{"formula": "CuCoO2 delafossite(01-12) surface", "xc": "PET-MAD, on structures that it relaxed and DFT didn't", "remark": "on (01−12), nearest to Co and O", "dissociation barrier of adsorbed H2O (MLIP, on MLIP-relaxed structures) [eV]": 0.34, "transition-state energy for H2O dissociation (MLIP energies and geometries) [eV]": -0.62, "dissociative adsorption energy of H2O with fragments on neighboring sites, relaxed and evaluated with a machine-learned potential [eV]": -0.72}